We ran r2SCAN on Ti4Zn5Al2 in P2/m and found that its E_f is -0.24 eV per atom.

When tetragonal La8CuMn7O24 in P4/mmm, tetragonal is calculated with r2SCAN+U, the E_f is -2.89 eV per atom.

When monoclinic FeAu5 in C2/m, monoclinic is calculated with r2SCAN, the E_f is 0.06 eV per atom.

We ran r2SCAN on tetragonal Pd2AgZn3 in P4/mmm, tetragonal and found that its E_f is -0.40 eV per atom.

When orthorhombic Mg6BiSb in Amm2, orthorhombic is calculated with r2SCAN+rVV10, the E_f is -0.09 eV per atom.

When monoclinic Cu5MoCl12 in C2/m, monoclinic is calculated with r2SCAN+U+rVV10, the E_f is -0.86 eV per atom.

We ran r2SCAN on hexagonal MgPd6Sb2 in P-62m, hexagonal and found that its E_f is -0.47 eV per atom.

When Cr2TaS6 in C2/m is calculated with r2SCAN+rVV10, the E_f is -0.95 eV per atom.

When orthorhombic LaAc2P3 in Immm, orthorhombic is calculated with r2SCAN+rVV10, the E_f is -1.76 eV per atom.

We ran r2SCAN on Mg2FeRhAs2 in Ibam and found that its E_f is -0.48 eV per atom.

When tetragonal CsNa2MnO4 in I-42m, tetragonal is calculated with r2SCAN+U, the E_f is -1.77 eV per atom.

When orthorhombic Sc2MgNi2 in Immm, orthorhombic is calculated with r2SCAN, the E_f is -0.33 eV per atom.

When LaYPd5Si2 in P4/mmm is calculated with r2SCAN, the E_f is -0.92 eV per atom.

We ran r2SCAN on tetragonal Ca2RuRh3Si4 in P-4m2, tetragonal and found that its E_f is -0.99 eV per atom.

We ran r2SCAN+U on monoclinic ZnV2O4 in Cm, monoclinic and found that its E_f is -2.27 eV per atom.

We ran r2SCAN+rVV10 on C14H12N2NiO4 in P21/c and found that its E_f is -0.17 eV per atom.

We ran r2SCAN on monoclinic Au3GaSb in P2_1/m, monoclinic and found that its E_f is -0.03 eV per atom.

When orthorhombic FrNiGaF6 in Imma, orthorhombic is calculated with r2SCAN+U, the E_f is -2.81 eV per atom.

We ran r2SCAN on orthorhombic DyPd2Si in Pnma, orthorhombic and found that its E_f is -1.02 eV per atom.

When tetragonal Ti2Co2Cu2GaAl in P-4m2, tetragonal is calculated with r2SCAN, the E_f is -0.38 eV per atom.

When monoclinic La(SO4)Br in C2/m, monoclinic is calculated with r2SCAN, the E_f is -2.31 eV per atom.

When SrRh3B2 in P6/mmm is calculated with r2SCAN, the E_f is -0.61 eV per atom.

When L12 Mn3Rh is calculated with r2SCAN, the E_f is -0.33 eV per atom.

We ran r2SCAN on tetragonal Ag4In in I4/m, tetragonal and found that its E_f is -0.04 eV per atom.